r2SCAN meta-GGA predicts that a NaAg<sub>4</sub>Cl<sub>5</sub>(100) slab (I4/mmm) (5.8 Å film) has an average distance from each atom to its closest neighbor of 2.700 angstrom, a slab thickness between the outermost nuclei of 4.011 angstrom and a shortest interatomic distance of 2.670 angstrom.